First-principles data

HfZrO₄ (space group Pc), complex of an aluminum-for-zirconium substitution and a tungsten-for-hafnium substitution (Al_Zr–W_Hf), polar orthorhombic phase, Hf and Zr in alternate (001) planes, charge -2, spin 3/2, about C1 symmetry, nucleus: O with 1 Hf at 2.10 Å, 1 W at 2.10 Å and 1 Zr at 2.11 Å, 2.1 Å from the atom with the most spin | DFT-HSE06 (remark: the sign means little, as η is near 1) | quadrupolar coupling constant χ of oxygen-17: -2.21 MHz | η_Q: 0.90
m-ZrO₂, complex of a germanium-for-zirconium substitution and an yttrium-for-zirconium substitution (Ge_Zr–Y_Zr), charge 0, spin 1/2, about C1 symmetry, nucleus: O with 3 Zr at 2.05 to 2.17 Å, 2.74 Å from the atom with the most spin | r2SCAN on HSE06 geometries (remark: a lower, rearranged state exists) | quadrupolar coupling constant χ of oxygen-17: -0.49 MHz | integrated spin magnetization in the atom's Voronoi volume: 0.023 electrons
monoclinic HfO2 (space group P21/c), F on O's site next to Si on Hf's site, charge 0, spin 1/2, on the O site with 3 Hf at a mean 2.08 Å, about C1 symmetry, nucleus: O with 1 Si at 1.72 Å and 2 Hf at 2.12 to 2.13 Å, 1.72 Å from the atom with the most spin | r2SCAN on HSE06 geometries (remark: the sign means little, as η is near 1) | quadrupolar coupling constant χ of oxygen-17: -2.39 MHz
alpha-Al2O3 (space group R-3c), Mg on Al's site next to Zr on Al's site, charge +1, spin 1/2, about C1 symmetry, nucleus: O with 3 Al at 1.86 to 1.95 Å and 1 Mg at 2.10 Å, 2.71 Å from the atom with the most spin | r2SCAN on HSE06 geometries | quadrupolar coupling constant χ of oxygen-17: 2.82 MHz | integrated spin magnetization in the atom's Voronoi volume: 0.027 electrons
ZrSiO4 (space group I41/amd), F on O's site next to La on Zr's site, charge +1, spin 1/2, about C1 symmetry, nucleus: O with 1 Si at 1.66 Å and 2 Zr at 2.21 to 2.30 Å, 2.26 Å from the atom with the most spin | PBEsol on HSE06 geometries (remark: the defect's images may have set the spin's place; the sign means little, as η is near 1) | quadrupolar coupling constant χ of oxygen-17: 3.47 MHz
HfSiO₄ (space group I4₁/amd), complex of silicon on the hafnium site and an yttrium-for-hafnium substitution (Si_Hf–Y_Hf), charge -2, spin 1/2, about C1 symmetry, nucleus: O with 1 Si at 1.59 Å and 1 Hf at 2.08 Å, 2.72 Å from the atom with the most spin | r2SCAN on HSE06 geometries | quadrupolar coupling constant χ of oxygen-17: -2.53 MHz | integrated spin magnetization in the atom's Voronoi volume: 0.053 electrons